At the r2SCAN+rVV10 level, trigonal Sr2SBr2 [#164] shows an electron mass (in the ab plane) of 0.53 m_e and an electron mass (along c) of 0.94 m_e.
At the DFT-r2SCAN level, orthorhombic MgPdPt2O6 [#65] shows an electron mass (along c) of 1.6 m_e, an electron mass (along a) of 3.2 m_e and an electron mass (along b) of 3.3 m_e.
According to r2SCAN+U+rVV10, rhombohedral RbTl2VBr6 [#148] has an electron mass (in the ab plane) of 9.8 m_e and an electron mass (along c) of 3.4 m_e.
According to DFT-r2SCAN, CsPuWO6 [Imma] has an electron mass (along b) of 12 m_e, an electron mass (along c) of 27 m_e and an electron mass (along a) of 47 m_e.
At the r2SCAN+rVV10 level, hexagonal Ba2TeS [#194] shows an electron mass (in the ab plane) of 0.49 m_e and an electron mass (along c) of 0.62 m_e.
At the DFT-r2SCAN level, monoclinic Sr4BiO7 [#4] shows an electron mass (at 5° from c) of 5.5 m_e, an electron mass (along b) of 9.4 m_e and an electron mass (at 5° from the normal to the bc plane) of 29 m_e.
At the DFT-r2SCAN level, monoclinic Sr2Ca3P4 [#14] shows an electron mass (along b) of 0.64 m_e, an electron mass (along c) of 0.71 m_e and an electron mass (normal to the bc plane) of 9.5 m_e.
According to r2SCAN+U, MgCrVO4 [Imma] has an electron mass (along b) of 5.2 m_e, an electron mass (along c) of 5.5 m_e and an electron mass (along a) of 6.1 m_e.